First-principles data

triclinic Sr2ZnNi2(PO4)4 (P1) | r2SCAN+U | effective hole mass along a direction 3° from the a axis 6.7 m_e | effective mass of holes at 20° to the b-axis 12 m_e | hole effective mass at 17° from the normal to the ab plane 44 m_e